Compound, Symmetry, Method, Remark, Formation enthalpy [eV atom⁻¹]
Ba2MnAs2O9, P21/m, PBE+U, -, -2.36
MgCoF4, Cmmm, LAK, doubtful: it includes the strain energy of another functional's geometry, -3.24
Ba2ZrPbO6, P4/mmm, GGA-PBEsol, -, -2.58
SnCdTiTe4, R3m, vdW-DF-C09, doubtful: it includes the strain energy of another functional's geometry, -0.34
GeSc4Te7, P-3m1, LDA, doubtful: it includes the strain energy of another functional's geometry, -0.98
SnSiO4, I41md, TPSS, doubtful: it includes the strain energy of another functional's geometry, -2.15
Ga3AlP2Sb2, Amm2, GGA-PBEsol, -, -0.21
InGaSb2, P3m1, GGA-PBEsol, -, -0.06
FeCo6Ni5, P3m1, LDA, doubtful: it includes the strain energy of another functional's geometry, 0.05
HfPtS2Se2, P2/m, r²SCAN+rVV10, doubtful: it includes the strain energy of another functional's geometry, -1.03
CdHg4S5, R3m, MACE-MPA-0 (machine-learned potential), -, -0.24
TaTi3Si3Ge, Pm, vdW-DF-cx, -, -0.47